## LaTiO3 (space group C2/m), (001) surface, 5.8 Å film
AM05 results
remark: doubtful: it includes the strain energy of another functional's geometry
surface energy: 1.51 J/m²

## F8 Sr1 Y2 (space group C2, no. 5), (0 0 1) surface, 5.1 Å slab
DFT-r2SCAN results
surface energy: 0.60 J/m²

## Pb2 Pt1 (space group I4/mcm, no. 140), (1 0 0) surface, 13.9 Å slab
r2SCAN+SOC results
surface energy: 0.26 J/m²

## Al4 Sc1 Y5 (space group P4/mmm, no. 123), (1 1 0) surface, 10.1 Å slab
BEEF-vdW results
remark: doubtful: it includes the strain energy of another functional's geometry
surface energy: 1.19 J/m²